We ran DFT (PBE) on the CdZnTe2 (11-20) surface (space group P3m1) (4.4 Å thick film) (remark: doubtful: it includes the strain energy of another functional's geometry) and found that its specific surface energy is 0.21 J m⁻².

We ran MACE-MPA-0 (machine-learned potential) on the TiMoN2 (11-20) surface (space group P-6m2) (7.0 Å thick film) and found that its specific surface energy is 1.23 J m⁻².

When the CuPt-ordered In2PAs (11-20) surface (space group R3m) (8.5 Å thick film) is calculated with PW91 (remark: doubtful: it includes the strain energy of another functional's geometry), the specific surface energy is 0.50 J m⁻².

When the Ti2CN (10-10) surface (space group R-3m) (5.2 Å thick film) is calculated with PW91 (remark: doubtful: it includes the strain energy of another functional's geometry), the specific surface energy is 3.72 J m⁻².